Simulation summary

3C-SiC [F-43m], Zn on C's site, charge +4, Zn relaxed off the site, like an interstitial beside a vacancy, no free-carrier scattering, 1e20 defects/cm³ / PBEsol (partly with r2SCAN force constants) + T-matrix and Boltzmann transport (remark: the same calculation in r2SCAN missed its lab check on dopants that give free carriers; the defect's scattering is probably a little low; from a small supercell, whose images affect the defect strongly) / mean phonon relaxation rate due to defect scattering at 2 THz: 1.5 ns⁻¹ / mean phonon relaxation rate due to defect scattering at 3 THz: 180 ns⁻¹ / mean phonon relaxation rate due to defect scattering at 4 THz: 260 ns⁻¹ / mean phonon relaxation rate due to defect scattering at 6 THz: 130 ns⁻¹ / mean phonon relaxation rate due to defect scattering at 8 THz: 170 ns⁻¹ / mean phonon relaxation rate due to defect scattering at 12 THz: 140 ns⁻¹